Simulation summary

Crystal & Case & Method & Remark & Arrhenius activation energy for reaction from the adsorbed state (400 °C) [eV] & Decadic logarithm of the rate coefficient in s⁻¹ for reaction out of the adsorbed state at 400 °C \\
\hline
bare TiN(100) & reaction [C4H9S]* + MoCl5 → Cl* + [C4H9S]MoCl4 at a full inhibitor layer of butanethiol (bound by BuSH → C4H9S* + ½ H2; 5.6 per nm²), less one molecule per cell,, 1.78 nm² cell, gas at 10 Pa & transition-state theory on rev-vdW-DF2//r2SCAN+rVV10 & not checked against measurements; from a constrained structure, not a true saddle; the adsorbed precursor is ionized, so this holds only at about one per cell; the reference layer relaxed to a lower form; the top may be a constrained point on the way into the layer; with estimated vibrations & 0.92 & 5.3 \\